Simulation summary

[HSE06] tetragonal perovskite potassium niobate, +1% uniaxial strain along [001]: calculated smallest direct gap = 3.935 eV
[HSE06] HgGeF6 (R-3): calculated smallest direct gap = 4.897 eV, shear modulus (Hill average) = 12.25 GPa, Young's modulus (Hill average) = 29.47 GPa, elastic constant C11 = 29.05 GPa, elastic constant C12 = 0.11 GPa, elastic constant C13 = 15.95 GPa
[LDA] sodium gallate (R-3m): calculated smallest direct gap = 3.683 eV
[AM05] Si6GeC5 (P31m): calculated smallest direct gap = 1.406 eV